Computed values

[PBEsol ΔSCF on HSE06 geometries] SiO2 on Si(001) under 1.5% biaxial tension, Si atom (bonded to 2 O at 1.65 Å and 2 Si at 2.31 to 2.37 Å; 0.6 Å into the amorphous SiO2 from the interface) in a stack (remark: atoms' shifts narrowly missed their lab check; one small model of the interface; the frozen core made Si's shifts 12% too large in test molecules; includes this model's interface dipole): core-level Si 2p binding-energy shift (relative to the mean line inside the Si) = 1.57 eV, initial-state part of the Si 2p shift (relative to the mean line inside the Si) = 0.80 eV, final-state (screening) part of the Si 2p shift (relative to the mean line inside the Si) = 0.77 eV
[PBEsol ΔSCF on HSE06 geometries] SiO2/4H-SiC(11-20), Si atom (bonded to 2 O at 1.61 to 1.65 Å and 2 C at 1.89 to 2.10 Å; 1.4 Å from the defect's centre; 0.5 Å into the amorphous SiO2 from the interface) at an O vacancy (charge 0; 0.6 Å into the amorphous SiO2 from the interface) in a stack (remark: atoms' shifts narrowly missed their lab check; one small model of the interface; the frozen core made Si's shifts 12% too large in test molecules): core-level Si 2p binding-energy shift (relative to the same atom without the defect) = 0.09 eV, initial-state part of the Si 2p shift (relative to the same atom without the defect) = 0.50 eV, final-state (screening) part of the Si 2p shift (relative to the same atom without the defect) = -0.41 eV
[HSE06 ΔSCF on r2SCAN geometries] diamond cubic elemental silicon [No. 227], Te_Si center, charge +2, atom: Si with 3 Si at 2.35 Å and 1 Te at 2.62 Å, 2.6 Å from the defect (remark: such values missed their lab check; one k-point can split like atoms by about 0.3 eV; the frozen core may make Si's shifts 10 to 20% too large): core-level Si 2p binding-energy shift (relative to the perfect crystal) = 1.36 eV
[PBEsol ΔSCF on HSE06 geometries] SiO2/Si3N4 stack, Si atom (bonded to 1 O at 1.59 Å and 3 N at 1.67 to 1.93 Å; 0.0 Å from the defect's centre; 1.9 Å into the amorphous Si3N4 from the interface) at a Si dangling bond (backed by two N and one O) (charge +1; 1.9 Å into the amorphous Si3N4 from the interface) in a stack (remark: atoms' shifts narrowly missed their lab check; one small model of the interface; the frozen core made Si's shifts 12% too large in test molecules): core-level Si 2p binding-energy shift (relative to the mean line inside the amorphous Si3N4 without the defect) = 1.38 eV, initial-state part of the Si 2p shift (relative to the mean line inside the amorphous Si3N4 without the defect) = 1.26 eV, final-state (screening) part of the Si 2p shift (relative to the mean line inside the amorphous Si3N4 without the defect) = 0.12 eV
[HSE06 ΔSCF] film of HfO2 on SiO2-covered Si(110), Si atom (bonded to 4 O at 1.61 to 1.64 Å; 1.0 Å into the amorphous SiO2 from the SiO2/HfO2 interface nearest the channel's lower face) in a stack (remark: atoms' shifts narrowly missed their lab check; one small model of the interface; the frozen core made Si's shifts 12% too large in test molecules; includes this model's interface dipole): core-level Si 2p binding-energy shift (relative to the mean line inside the Si) = 3.13 eV
[PBEsol ΔSCF on r2SCAN geometries] 4H-carborundum, V_Si-V_C, 4H polytype, charge -2, on the Si site with 4 C at 1.88 to 1.89 Å and the C site with 4 Si at 1.88 to 1.90 Å, atom: Si with 4 C at 1.78 to 1.91 Å, 3.0 Å from the defect (remark: such values missed their lab check; the frozen core may make Si's shifts 10 to 20% too large): core-level Si 2p binding-energy shift (relative to the same site in the perfect crystal) = -1.22 eV, core-level Si 2p binding-energy shift (relative to the mean over Si's sites in the perfect crystal) = -1.20 eV